Computed values

| Formula | Space group | Case | Functional | Remark | Result |
|---|---|---|---|---|---|
| NiSi(010) surface step SiHF(ad) → SiH(ad) + F(ad) (Ni/Si-terminated, cell edges b < a < c) | - | - | r²SCAN+rVV10//rev-vdW-DF2 | the same calculation in rev-vdW-DF2 missed its lab check; the barrier may be far too high, as the top wasn't joined to the reactant; no saddle, as the path falls straight to the products | ΔE_max of the proposed path vs. adsorbed reactant 0.50 eV |
| Ge at the bcc Mo Σ13 (510)[001] symmetric tilt boundary | - | 0.76 nm² per solute atom | RPBE | only its sign in r2SCAN was checked against measurements | change in Griffith work of interfacial separation per solute atom (Rice-Wang, negative if embrittling), solute kept at the site where cleavage finds it -1.18 eV |
| vacuum-separated ZrO2 (011) slab containing 10 cation planes and constructed from the non-centrosymmetric orthorhombic structure (space group Pca2_1) | - | polar c axis, bare surfaces | r²SCAN+rVV10 | not checked against measurements; it may have no barrier to the lower form; only metastable | cation Bader charge averaged over cation layer 1 (layer 1 at the positive polar face) 2.57 e; cation Bader charge averaged over cation layer 2 (layer 1 at the positive polar face) 2.65 e; cation Bader charge averaged over cation layer 3 (layer 1 at the positive polar face) 2.68 e; cation Bader charge averaged over cation layer 4 (layer 1 at the positive polar face) 2.68 e; cation Bader charge averaged over cation layer 5 (layer 1 at the positive polar face) 2.68 e; cation Bader charge averaged over cation layer 6 (layer 1 at the positive polar face) 2.68 e |
| alpha-Al2O3 | R-3c, no. 167 | Ag-for-Al substitution (Ag_{Al}), spin magnetic moments of 1 and 2 μB in charge states +1 and 0, respectively | HSE06 | from an extrapolated curve; such barriers missed their lab check, and real ones can be far lower | classical hole capture barrier at charge 0 from the configuration coordinate diagram 0.05 eV |
| cassiterite (SnO2) | - | Cr-for-Sn substitution (Cr_{Sn}), charge q = 0, 2S = 2, n_def = 1×10²⁰ cm⁻³, direction-averaged | HSE06 (partly with r²SCAN force constants) + T-matrix and Boltzmann transport | the same calculation in r2SCAN missed its lab check; leaves out scattering by the defect's spin or reorientation | lattice contribution to thermal conductivity at 300 K including boundary scattering with Lb = 20 nm 10.9 W/mK; lattice contribution to thermal conductivity at 300 K including boundary scattering with Lb = 100 nm 20.2 W/mK; lattice contribution to thermal conductivity at 300 K including boundary scattering with Lb = 1000 nm 31.7 W/mK |
| SiC | F-43m, no. 216 | constant hydrostatic P = 8 GPa, tension ∥ [100], other σij relaxed, σ and ε referenced to the state under P alone | r²SCAN | - | relative change in volume ΔV/V0 under 1% tensile strain 0.5 %; relative change in volume ΔV/V0 under 2.5% tensile strain 1.2 %; relative change in volume ΔV/V0 under 5% tensile strain 2.5 %; relative change in volume ΔV/V0 under 7.5% tensile strain 4.0 %; relative change in volume ΔV/V0 under 10% tensile strain 5.6 %; relative change in volume ΔV/V0 under 12.5% tensile strain 7.3 % |
| reaction Si(CH3)(N(C(CH3)(NCH(CH3)2))(CH(CH3)2))* → SiN(C(CH3)(NCH(CH3)2))(CH(CH3)2)* + CH3* on Co(0001) | - | - | harmonic transition-state theory on r²SCAN+rVV10//rev-vdW-DF2 | the same calculation in rev-vdW-DF2 missed its lab check on barriers; its magnetic state may differ from rev-vdW-DF2's | log10(kf/s⁻¹) at 200 °C -8.0; log10(kf/s⁻¹) at 300 °C -4.4; log10(kf/s⁻¹) at 400 °C -1.9; log₁₀(k_−1/s⁻¹), reverse step, per site with θ = 1 for each reacting adsorbate, T = 300 °C -4.3 |
| cleavage of the In–P bond by aqueous OH⁻ in the In(OH)2(H2O)-PH2 cluster model of InP | - | with 3 extra water molecules treated explicitly, 1 mol L⁻¹ etchant, via hydrolysis | r²SCAN-D4/SMD//B3LYP-D4 | this method missed its lab check; the change with temperature is unreliable; the metal has fewer neighbors than in many solids, so may react far more easily than its film; the metal may hold too few waters; ωB97M-V's barriers on metals are below measured ones | per-bond log10 TST rate (rate in s⁻¹) for 1 M etchant at T = 80 °C -1.9 |
| amorphous ternary oxide containing gallium and zinc in a mole ratio of 5 to 1 | - | O atom (bonded to 3 Ga; 3.92 Å from the defect) at an O vacancy (charge +2; the missing O was bonded to 3 Ga; nearest metals Ga at 1.6 Å, Ga at 2.2 Å, Ga at 2.6 Å, Ga at 3.3 Å and Ga at 3.4 Å) | r²SCAN | such values missed their lab check; a learned potential made the glass; includes a lasting rearrangement of the glass | C_Q(¹⁷O) 4.65 MHz; asymmetry ηQ of the quadrupole coupling tensor 0.41 |
| amorphous ternary oxide containing indium and zinc in a mole ratio of 1 to 3 | - | O atom (bonded to 2 In and 2 Zn; 2.56 Å from the defect) at interstitial H (charge -1; as a hydroxyl; nearest metals Zn at 2.5 Å, Zn at 2.6 Å, Zn at 2.7 Å, Zn at 2.7 Å and In at 2.9 Å) | LAK on r²SCAN geometries | such values missed their lab check; a learned potential made the glass; it may ionize in a larger cell; metals trap two of the electrons, and in HSE06 such forms are almost never as stable as charge +1; includes a lasting rearrangement of the glass | C_Q(¹⁷O) -2.80 MHz |
| single Sb atom adsorbed on the pristine β-Mo2N(001) surface | - | - | transition-state theory on rev-vdW-DF2 | the same calculation in r2SCAN+rVV10 missed its lab check on barriers | surface-diffusion hop rate per path, lowest-barrier direction, 25 °C 1.2e-16 s⁻¹; surface-diffusion hop rate per path, lowest-barrier direction, 100 °C 6.5e-11 s⁻¹; surface-diffusion hop rate per path, lowest-barrier direction, 250 °C 0.00022 s⁻¹; surface-diffusion hop rate per path, lowest-barrier direction, 400 °C 0.95 s⁻¹ |
| prereaction complex for the ligand exchange RhCl(CO)2(g) + BBr3(g) → RhBr(CO)2(g) + BBr2Cl(g) | - | spin multiplicity 1 | ωB97X-D3(BJ) | - | Rh–Cl distance (bond broken in the reaction) 2.29 Å; rhodium-chlorine bond order from Mayer analysis for the bond that the reaction breaks 0.96; B–Br distance (bond broken in the reaction) 2.04 Å; boron-bromine bond order from Mayer analysis for the bond that the reaction breaks 0.87; r_Rh–Br (bond formed during the reaction) 2.50 Å; Rh–Br Mayer BO (bond made in the reaction) 0.60 |
| gas-phase ligand exchange TaH3Cp2 + Al(CH3)3 → TaH3(CH3)Cp + Al(CH3)2Cp | - | - | ωB97X-D3(BJ) | - | r(Ta–C) of the reacting bond in the first reactant 2.38 Å; Mayer bond order of the first reactant's reacting tantalum–carbon bond 2.00; Hirshfeld charge of Ta in the first reactant 0.25 e; length of the reacting Al–C bond in the second reactant 1.96 Å; Al–C Mayer bond order in the second reactant (reacting bond) 1.05; q_Hirshfeld(Al) in reactant 2 0.59 e |
| HfSiO4 | I41/amd | F on O's site next to a vacancy of O, charge -2, spin 1/2, about Cs symmetry, nucleus: O with 1 Si at 1.62 Å and 2 Hf at 2.11 to 2.25 Å, 3.91 Å from the atom with the most spin, mean of 2 alike | r²SCAN on HSE06 geometries | in a test radical the isotropic part was over 25% off the all-electron value | ¹⁷O isotropic hyperfine coupling constant -12.0 MHz; anisotropic ¹⁷O hyperfine coupling constant b (A∥ = a + 2b) -1.64 MHz |
| AlN with dual cation substitution by Sr (8.33%) and Sn (8.33%) in the layered-hexagonal (h-BN-type) phase, layers held planar | - | zero pressure, one Al40Sr4Sn4N48 SQS | r²SCAN+rVV10 | - | average volume per cation 21.80 Å^3; lattice constant ratio (c/a) 1.286 |
| Sc,Cl-codoped polar orthorhombic ZrO2 (Pca2₁) with Sc on 3.12% of cation sites and Cl on 1.56% of anion sites | - | fully relaxed, one Zr31ScO63Cl SQS, uniform switching through the tetragonal P4_2/nmc structure | r²SCAN+rVV10 | - | transition-state volume per cation 34.31 Å^3; calculated energy gap (at the transition state) 4.44 eV |
| amorphous GeO2 | - | reaction Ge-O + HCl → Ge-Cl + H-O of one molecule with one Ge-O bond, at one 1.75 Å bond picked for a low transition state, with the attacked Ge bonded to 4 O, and the leaving O to 2 Ge at an angle of 119° to the bond, at the transition state | r²SCAN+rVV10 | a learned potential made the glass; other bonds change too; the highest of 3 saddles; a higher saddle may lie on the way | separation between the Ge under attack and the departing O 1.78 Å; distance between the attacked Ge and the Cl of the molecule 3.36 Å; d(Cl_molecule–H_transferred) 1.37 Å; distance d(O–H) between the leaving and transferred atoms 1.48 Å |
| β-Si3N4(0001) with 6.0 OH and 6.0 NH per nm² | - | ordered monolayer of the silanetriol C12H25F3O3Si (O-H* + R-Si(OH)3 → O-Si(OH)2R* + H2O, R = 12,12,12-trifluorododecyl), 4 molecules per nm², 2 per cell | r²SCAN+rVV10 on rev-vdW-DF2 geometries | not checked against measurements; the silanes aren't cross-linked; the uncoated surface has a lower, rebuilt form | reaction energy per molecule relative to the uncoated surface and gas-phase molecules (negative = favorable) -1.20 eV |
| RuAl | Pm-3m, no. 221 | random substitution of ruthenium by rhodium, 25.0 defects per 100 lattice sites, i.e. 50% of the Ru sublattice | PBEsol | - | RMS atomic displacement from lattice sites 0.03 Å; maximum principal strain of any cell against the equal-volume ideal crystal, uncertainty up to 2 percentage points 0.2 % |
| Ti2AlN | P63/mmc, no. 194 | Y diffusion via vacancies, replacing aluminum, with an aluminum-site vacancy as its partner | PBEsol on r²SCAN geometries | not checked against measurements | solute–vacancy binding enthalpy at 0 K (positive when the pair is bound) 0.42 eV |
| gas-phase protolysis MoHCp(CO)3 + CH3OH → MoH(CH3O)(CO)3 + CpH | - | - | transition-state theory with Eckart tunneling on r²SCAN-D4//ωB97X-D3(BJ) (ωB97X-V for some structures) | the same calculation in ωB97M-V missed its lab check on rates | log10(k∞/cm³ molecule⁻¹ s⁻¹) at 100 °C -30.7; log10(k∞/cm³ molecule⁻¹ s⁻¹) at 200 °C -27.2; log10(k∞/cm³ molecule⁻¹ s⁻¹) at 300 °C -24.9; log10(k∞/cm³ molecule⁻¹ s⁻¹) at 400 °C -23.3 |
| first transition state in the aqueous oxidation of the Si-Si bond of SiH(NH2)2-SiH3 (a cluster model of silicon-rich nitride) by HO2⁻ | - | 3 further explicit waters, etchant at 1 mol/L, multistep oxidation; at this point: Si-O forms | B3LYP-D4/C-PCM | - | r(Si–Si_leaving) 2.342 Å; imaginary frequency magnitude 72 1/cm; length of the partially formed Si-O bond 2.599 Å; angle between the incoming and leaving groups at the reaction center 77 deg |
| vacuum-separated ZrO2 (001) slab containing 6 cation planes and constructed from the non-centrosymmetric orthorhombic structure (space group Pca2_1) | - | polar c axis, 1 × 2 in-plane cell, 2 OH⁻/H⁺ pairs (OH⁻ added to the positive face, H⁺ to the negative face), Ta_Zr and N_O co-doping at 1 and 1 per 53 Å² cell, dopants at the negative face in its outermost cation layer | r²SCAN+rVV10 | this method missed its lab check | Ta segregation energy relative to the central layer of the film, negative for favorable segregation -1.028 eV per Ta |
| amorphous ternary oxide containing indium and gallium in a mole ratio of 2 to 1 | - | O atom (bonded to 2 In and 2 Ga at 1.99 to 2.20 Å), no defects, quench #4 | r²SCAN | such values missed their lab check; a learned potential made the glass | C_Q(¹⁷O) -2.72 MHz; asymmetry ηQ of the quadrupole coupling tensor 0.24 |
| the reactant complex of the gas-phase reaction Mo(CO)5 + SiH(OSiH3)3 → MoH(Si(OSiH3)3)(CO)5 | - | singlet; second reactant: a molecular model of a hydride; surface modeled: silica | PBE0-D3(BJ)//ωB97X-D3(BJ) | not checked against measurements | 298 K enthalpy referenced to the isolated reactants -82.4 kJ mol⁻¹ |
| (CH3)2NNH2(a) → N(CH3)2(a) + NH2(a) on Ru(0001) precovered with 2.9 × 10¹⁴ CH2CHCH2/cm² | - | A = 1.02 nm² | harmonic transition-state theory on optB88-vdW//rev-vdW-DF2 | the same calculation in rev-vdW-DF2 missed its lab check on clean surfaces' barriers; any barrier to entering the layer is left out; may be too fast, as any rise to the separated fragments isn't counted | log10 of the reactive sticking probability at 300 °C, assuming no blocking by the layer 0.0 |
| HBr on fluorinated tetragonal (anatase) TiO2(001) with terminal F at 4.7 nm⁻² | - | associative (non-dissociative) adsorption at 0.78 nm⁻² | r²SCAN+rVV10 | the real surface's reconstruction is left out | adsorbate net charge from Bader analysis 0.09 e; vacuum-level change caused by the adsorbate -0.42 eV |
| alpha-Ga2O3 | - | Au interstitial (Au_{i}) | HSE06 | this charge state isn't settled | Au–O nearest-neighbour bond length for charge +1 2.10 Å; Au–O nearest-neighbour bond length for charge -1 2.29 Å |
| W_Sc substitutional defect at the Al3Sc(111)/Ru(0001) coincidence-lattice interface | - | one solute per 0.87 nm² of interface, lattice-matched at 3:13 surface cells with a 16.1° twist, mismatch strain of 2.7% and 2.7% taken up by Ru | r²SCAN | this method missed its lab check; an idealized interface, with no sites tried inside the Ru; the conductor would break within itself first | ΔW_sep per solute atom (Rice-Wang), solute on the Ru fracture surface, negative for embrittlement 3.08 eV; change in work of separation per unit area (solute on the Ru fracture surface) 0.57 J/m² |
| amorphous In-Zn oxide (In:Zn = 5:1) | - | O atom (neighbours Zn at 1.95 Å (which has 4 O), In at 2.14 Å (6 O), In at 2.15 Å (5 O), In at 2.47 Å (6 O)), defect-free, quenched sample 1, 1 eV broadening, energy scale calibrated to ZnO's measured peak | r²SCAN with half a core hole | such values missed their lab check; a learned potential made the glass | E_onset (O K-edge, σ = 0.25 Mb) 531.34 eV; O K-edge XAS intensity-weighted average energy (IWAE, 528–548 eV) 538.57 eV; O K-edge XANES peak energy (peak 1 of 3) 533.5 eV; position of the 2nd of 3 oxygen K-edge absorption peaks 536.3 eV; E_peak (O K-edge absorption, peak 3 of 3) 540.3 eV |
| In-Ga-Zn oxide (amorphous, 4:1:1 metal atomic ratio) | - | O atom (bonded to 2 In, 1 Ga and 1 Zn; 3.07 Å from the defect) at an O vacancy (charge +2; the missing O was bonded to 3 In; nearest metals In at 2.3 Å, In at 2.4 Å, In at 2.8 Å, In at 3.6 Å and In at 3.6 Å) | LAK on r²SCAN geometries | such values missed their lab check; a learned potential made the glass; includes a lasting rearrangement of the glass | C_Q(¹⁷O) -3.48 MHz |
| tellurantimony (Sb2Te3) | - | Ba-for-Sb substitution (Ba_{Sb}), dopant-favourable growth limit, (Δμ_Ba, Δμ_Sb) = (-4, 0) eV with respect to the elements | r²SCAN+rVV10 with HSE06 band edges | an unsure finite-size correction; not checked against measurements | formation energy at the VBM for charge state -1 1.11 eV; formation energy (EF = Eg/2) 0.89 eV |